PBEsol ΔSCF on r²SCAN geometries gives Zr at the In position in zinc-blende InP [F-43m] (charge +1, atom: P with 1 Zr at 2.53 Å and 3 In at 2.60 Å, 2.5 Å from the defect) (remark: such values missed their lab check, which had only other elements; one k-point can split like atoms by about 0.3 eV) a P 2p core-level binding energy shift from the defect-free crystal of 0.16 eV. PBEsol on HSE06 geometries gives the N-vacancy pair (N_As–v_Ga) in zinc-blende AsGa [F-43m] (charge -2, spin 1/2, about C1 symmetry, nucleus: As with 4 Ga at 2.45 to 2.50 Å, 4.16 Å from the atom with the most spin) (remark: the isotropic part lacks core polarization; in a test radical the isotropic part was over 25% off the all-electron value) a ⁷⁵As isotropic hfcc of 19.4 MHz and a ⁷⁵As dipolar hyperfine coupling A_dip (A∥ = A_iso + 2A_dip) of 15.3 MHz. rev-vdW-DF2 gives the splitting of CHOH* into CH* and OH* on the CoSi2(111) surface with silicon as the outermost layer a dTS(C-O), breaking bond of 1.92 Å, an imaginary frequency of the transition state (magnitude, rigid slab) of 323 cm⁻¹, a q_Bader(ads) at the TS of -1.29 e and a ΔE_ZPE‡ for the forward reaction of -0.07 eV. transition-state theory on r²SCAN+rVV10 gives the reaction C4H10O3P* + H2 → BuPO3H2 + H* at a full inhibitor layer of butylphosphonic acid (bound by BuPO3H2 + OH* → PC4H10O3* + H2O; 3.4 per nm²) on amorphous TiO2 surface with an OH density of 4.1 nm⁻² (1.46 nm² slab cell, gas phase at 10 Pa) (remark: this method missed its lab check on layers' densities and losses; a lower path may exist; no saddle was found; one patch of a glass that a learned potential made; the loss may only thin the layer) a log10 of the site-normalized net reaction rate in s⁻¹ at 150 °C, with competing channels neglected of -30.7, a log10 of the site-normalized net reaction rate in s⁻¹ at 250 °C, with competing channels neglected of -22.8, a log10 of the site-normalized net reaction rate in s⁻¹ at 350 °C, with competing channels neglected of -17.5 and a log10 of the site-normalized net reaction rate in s⁻¹ at 450 °C, with competing channels neglected of -13.7. r²SCAN on r²SCAN+rVV10 geometries predicts that reacted F2 (split into F (on Si) and CH3F (with CH3 from the slab, with no bond to the surface)) on SiO2 (amorphous, Si-CH3 coverage 4.1 nm⁻²) (θ = 0.69 nm⁻²) (remark: one small patch, and a learned potential made the glass; other products may be lower) has an adsorbate-induced vacuum level shift relative to the adsorbate-free surface of 0.33 eV. ωB97M-V/SMD//B3LYP-D4 predicts that the aqueous-phase attack of the HF2⁻ ion that cleaves the Si–N bond of Si(NHSiH3)(NH2)2-NHSiH3 (a cluster representing silicon nitride) (plus 3 explicit H2O, etchant conc. 1 M, proceeding associatively) (remark: this method missed its lab check; probably overstates the barrier, as another protonated group would leave first; ωB97M-V's Si-N barriers are far below those from measured etch rates) has an overall free-energy barrier ΔG‡ (25 °C, largest climb from the reactants or any earlier minimum) of 66.1 kJ/mol, a per-bond log10 TST rate (rate in s⁻¹) for 1 M etchant at T = 25 °C of 1.2 and a log10 of the bimolecular Eyring rate constant per bond (L mol⁻¹ s⁻¹, 25 °C, dilute limit) of 5.7. r2SCAN predicts that C at the O position in bixbyite O3Y2 has a Bader charge of the C atom in charge state +4 of 1.07 e, a Bader charge of the C atom in charge state +3 of 0.40 e, a Bader charge of the C atom in charge state +2 of -0.18 e, a Bader charge of the C atom in charge state 0 of -1.34 e, a Bader charge of the C atom in charge state -1 of -1.78 e and a Bader charge of the C atom in charge state -2 of -2.17 e. LAK on r²SCAN geometries gives an O atom (bonded to 2 In and 2 Zn; 3.70 Å from the defect) at an O vacancy holding one H (charge +1; as H on metal; the missing O was bonded to 2 In and 2 Zn; nearest metals In at 2.0 Å, Zn at 2.2 Å, In at 2.2 Å, Zn at 2.3 Å and Ga at 3.4 Å) in amorphous InGaZnO4 of low density (5.24 g/cm³) (remark: such values missed their lab check; a learned potential made the glass) a ¹⁷O quadrupole coupling constant (C_Q) of 2.27 MHz.